We ran r²SCAN+SOC on the (10$\bar{1}$1) surface plane of WRh$_{3}$ intermetallic in P6$_{3}$/mmc, hexagonal (12.7 Å slab) (remark: doubtful: it includes the strain energy of another functional's geometry) and found that its surface energy γ is 3.06 J m⁻².
When LaYCu2Hf4N8 in Amm2 is calculated with DFT-HSE06, the E$_{f}$ is -1.39 eV/atom.